First-principles data

* Pd3Co2 [Cmmm]: GGA-PBEsol lowest zone-centre optic mode frequency (negative when imaginary) 96.92 cm⁻¹
* O3-lithium chromite, +1.6% uniaxial strain along [0001]: rigid-ion Morse (force field) (remark: not the ground state) lowest zone-centre optic mode frequency (negative when imaginary) 238.9 cm⁻¹
* monoclinic Li2GeSe3 [Cm]: MACE-MPA-0 (machine-learned potential) lowest zone-centre optic mode frequency (negative when imaginary) 35.32 cm⁻¹
* Ba2VO4 [I4/mmm]: PET-OMat-S (machine-learned potential) lowest zone-centre optic mode frequency (negative when imaginary) 95.16 cm⁻¹
* tetragonal Pd2CoNiGe2 [P-4m2]: MACE-MPA-0 (machine-learned potential) lowest zone-centre optic mode frequency (negative when imaginary) 90.61 cm⁻¹
* rhombohedral Pb3CdS4 [R-3m]: GGA-PBEsol lowest zone-centre optic mode frequency (negative when imaginary) 41.38 cm⁻¹
* orthorhombic ZrTaNb6 [Amm2]: GGA-PBEsol lowest zone-centre optic mode frequency (negative when imaginary) 89.01 cm⁻¹
* ZrSiTe (zirconium silicon telluride), free-standing 2D crystal, +1% uniaxial strain along a shortest lattice vector: r2SCAN meta-GGA lowest zone-centre optic mode frequency (negative when imaginary) 64.38 cm⁻¹